{"compound": "barium strontium calcium sulfide Ba2SrCaS4", "space_group": "P2/m", "system": "uniaxial strain ∥ [100]: +1.5%", "method": "HSE06", "longest distance from S to its first shell of neighbours [Å]": 3.194, "mean transverse strain [%]": -0.391}
{"compound": "francium platinum fluoride FrPtF6", "space_group": "R-3m", "system": "(0001)-plane biaxial strain: +2%, cell clamped out of plane", "method": "HSE06", "remark": "without LO-TO splitting", "top optical phonon [cm⁻¹]": 647}
{"compound": "gold bismuth sulfide AuBiS2", "space_group": "R-3m", "method": "HSE06", "calculated smallest direct gap [eV]": 2.307}
{"compound": "HfTaW intermetallic", "space_group": "Imma", "method": "LDA", "density of states within about 0.2 eV of the Fermi level [states/eV per atom]": 1.033}